Calculated properties

According to transition-state theory on rev-vdW-DF2//r²SCAN+rVV10 (no better than guessing on published processes), the initial uptake of SiH2Cl2 with no inhibitor on Ge(100)-(2×1):H with one H per dimer atom versus amorphous Al2O3 with 7.2 OH nm⁻² (precursor partial pressure 10 Pa) (remark: this method missed its lab check on sticking probabilities; first steps on ideal surfaces, not a film's selectivity; one patch of a glass that a learned potential made; the limits are for a further step that takes 1 s or no time; the slab has a lower form; this approach missed its lab check on selectivity; uptake on Al2O3 may be too high) has a log10 relative uptake rate (H-terminated Ge vs. Al2O3, 400 °C, lower limit) of -12.8, a log10 relative uptake rate (H-terminated Ge vs. Al2O3, 500 °C, lower limit) of -11.0, a log10 relative uptake rate (H-terminated Ge vs. Al2O3, 600 °C, lower limit) of -9.6, an upper limit of log10 selectivity (ratio of uptake rates) for H-terminated Ge over Al2O3 at 400 °C of -10.4, an upper limit of log10 selectivity (ratio of uptake rates) for H-terminated Ge over Al2O3 at 500 °C of -9.0 and an upper limit of log10 selectivity (ratio of uptake rates) for H-terminated Ge over Al2O3 at 600 °C of -7.8.